Simulation summary

| Formula | Space group | Case | Method | Remark | Result |
|---|---|---|---|---|---|
| niobium disilicide | P6<sub>2</sub>22 | point defect H<sub>i</sub>, H at its preferred site, with 2 Si and 2 Nb in its coordination shell | DFT-r2SCAN | rough, from a coarse k-mesh | relaxation volume 2.3 Å^3 |
| aluminum arsenide | - | Ge<sub>Al</sub>–V<sub>Al</sub> pair, at the energy minimum of the migration path | DFT-HSE06 | not checked against measurements | relaxation volume at charge -2, Fermi level at the top of the valence band -12.2 Å^3; relaxation volume at charge -2, Fermi level at the bottom of the conduction band -5.4 Å^3 |
| zincblende zinc sulfide | - | Ga<sub>Zn</sub>–V<sub>Zn</sub> pair, at the energy minimum of the migration path | DFT-PBEsol | not checked against measurements | relaxation volume at charge -1, Fermi level at the top of the valence band -10.1 Å^3; relaxation volume at charge -1, Fermi level at the bottom of the conduction band -18.9 Å^3 |
| 3C-SiC | F-43m | interstitial S, in the lowest form on its migration path | DFT-PBEsol | not checked against measurements | relaxation volume at charge +2, Fermi level at the top of the valence band 20.4 Å^3; relaxation volume at charge +2, Fermi level at the bottom of the conduction band 19.1 Å^3 |
| germanium | - | S<sub>Ge</sub>–O<sub>i</sub> pair, most stable configuration of each charge state | DFT-r2SCAN | - | relaxation volume at charge +2, Fermi level at the top of the valence band 17.2 Å^3; relaxation volume at charge +2, Fermi level at the bottom of the conduction band 32.1 Å^3; (dE_f/dε_∥)_min over orientations, (001) biaxial strain, tension positive, q = +2, E<sub>F</sub> = E<sub>VBM</sub> -103 meV/%; biaxial strain coefficient of the defect formation energy ((001) plane, tensile positive), highest value over all orientations, charge state +2, Fermi energy at the valence-band edge -99 meV/%; minimum ∂E<sub>form</sub>/∂ε over orientations, uniaxial tension along [110] with lateral relaxation, charge state +2, Fermi level at E<sub>v</sub> -89 meV/%; formation energy change per unit tensile strain under [110] uniaxial stress, highest value over orientations, q = +2, E<sub>F</sub> at the valence band maximum -9 meV/% |
| gallium nitride | - | S<sub>N</sub>–H<sub>i</sub> pair, most stable configuration of each charge state | DFT-HSE06 | not checked against measurements | relaxation volume ΔV<sub>rel</sub> of the 0 charge state 16.2 Å^3; dE_f/dε for biaxial strain in the (001) plane, tension positive, q = 0 -281 meV/%; strain derivative of the defect formation energy for uniaxial stress along [100] (tensile strain positive), charge state 0, minimum over defect orientations -97 meV/%; rate of change of the formation energy with uniaxial-stress tensile strain along [100], q = 0, highest value over orientations -92 meV/% |
| α-alumina | R-3c | C<sub>Al</sub>–Ca<sub>Al</sub> pair, most stable configuration of each charge state | DFT-r2SCAN | not checked against measurements | relaxation volume ΔV<sub>rel</sub> of the 0 charge state 13.2 Å^3; dE_f/dε for biaxial strain in the (001) plane, tension positive, q = 0 -317 meV/%; strain derivative of the defect formation energy for uniaxial stress along [100] (tensile strain positive), charge state 0, minimum over defect orientations -155 meV/%; rate of change of the formation energy with uniaxial-stress tensile strain along [100], q = 0, highest value over orientations -74 meV/% |
| molybdenum disilicide | I4/mmm | point defect Si<sub>Mo</sub> | DFT-r2SCAN | - | relaxation volume in a 300-site supercell 2.8 Å^3; Q<sub>Bader</sub>(Si), antisite -0.02 e |
| fluorite calcium fluoride | - | O<sub>F</sub>–V<sub>F</sub> pair, most stable configuration of each charge state | DFT-r2SCAN | not checked against measurements | relaxation volume at charge -1, Fermi level at the top of the valence band 5.9 Å^3; relaxation volume at charge -1, Fermi level at the bottom of the conduction band -4.9 Å^3 |
| indium phosphide | - | Cd<sub>In</sub>–P<sub>In</sub> pair, most stable configuration of each charge state | DFT-HSE06 | - | relaxation volume ΔV<sub>rel</sub> of the 0 charge state -11.6 Å^3; lowest (most negative or least positive) strain derivative of the formation energy among defect orientations, (001) biaxial tension, q = 0 39 meV/%; (dE_f/dε_∥)_max over orientations, (001) biaxial strain, tension positive, q = 0 54 meV/%; strain derivative of the defect formation energy for uniaxial stress along [110] (tensile strain positive), charge state 0, minimum over defect orientations -8 meV/%; rate of change of the formation energy with uniaxial-stress tensile strain along [110], q = 0, highest value over orientations 55 meV/% |
| beta-gallium oxide | - | Fe<sub>Ga</sub>–Hf<sub>Ga</sub> pair, most stable configuration of each charge state | DFT-r2SCAN | not checked against measurements | relaxation volume at charge +1, Fermi level at the top of the valence band 9.5 Å^3; relaxation volume at charge +1, Fermi level at the bottom of the conduction band 16.7 Å^3 |
| zinc telluride | - | P<sub>Te</sub>–V<sub>Zn</sub> pair, most stable configuration of each charge state | DFT-r2SCAN | not checked against measurements | relaxation volume at charge -1, Fermi level at the top of the valence band -13.3 Å^3; relaxation volume at charge -1, Fermi level at the bottom of the conduction band -29.5 Å^3; (dE_f/dε_∥)_min over orientations, (001) biaxial strain, tension positive, q = -1, E<sub>F</sub> = E<sub>VBM</sub> -1 meV/%; biaxial strain coefficient of the defect formation energy ((001) plane, tensile positive), highest value over all orientations, charge state -1, Fermi energy at the valence-band edge 116 meV/%; minimum ∂E<sub>form</sub>/∂ε over orientations, uniaxial tension along [110] with lateral relaxation, charge state -1, Fermi level at E<sub>v</sub> -10 meV/%; formation energy change per unit tensile strain under [110] uniaxial stress, highest value over orientations, q = -1, E<sub>F</sub> at the valence band maximum 79 meV/% |
| rhombohedral lanthanum aluminate | R-3c | point defect K<sub>i</sub>, at the energy minimum of the migration path | DFT-PBEsol | rough, as the host's stress is far from linear; a rival form or path lies close; not checked against measurements | relaxation volume at charge +1, Fermi level at the top of the valence band 25.8 Å^3; relaxation volume at charge +1, Fermi level at the bottom of the conduction band 24.6 Å^3 |
| bixbyite yttrium oxide | - | Ge<sub>Y</sub>–V<sub>O</sub> pair, most stable configuration of each charge state | DFT-HSE06 | an unsure charge correction; energies and stresses disagree on it; not checked against measurements | relaxation volume at charge +3, Fermi level at the top of the valence band -6.4 Å^3; relaxation volume at charge +3, Fermi level at the bottom of the conduction band 7.5 Å^3 |
| aluminum nitride | - | O<sub>N</sub>–Sc<sub>Al</sub> pair, most stable configuration of each charge state | DFT-HSE06 | not checked against measurements | relaxation volume at charge +1, Fermi level at the top of the valence band 5.5 Å^3; relaxation volume at charge +1, Fermi level at the bottom of the conduction band 12.5 Å^3; strain derivative of the defect formation energy, dE_f/dε, for biaxial tension in the (001) plane, q = +1, E<sub>F</sub> at the VBM -69 meV/%; minimum ∂E<sub>form</sub>/∂ε over orientations, uniaxial tension along [100] with lateral relaxation, charge state +1, Fermi level at E<sub>v</sub> -34 meV/%; formation energy change per unit tensile strain under [100] uniaxial stress, highest value over orientations, q = +1, E<sub>F</sub> at the valence band maximum -5 meV/% |
| ordered Hf<sub>0.5</sub>Zr<sub>0.5</sub>O<sub>2</sub> | Pc | La<sub>Zr</sub>–W<sub>Hf</sub> pair, ordered alloy, lowest-energy configuration for each charge state | DD-r2SCAN | not checked against measurements | relaxation volume at charge -1, Fermi level at the top of the valence band 11.7 Å^3; relaxation volume at charge -1, Fermi level at the bottom of the conduction band 9.5 Å^3 |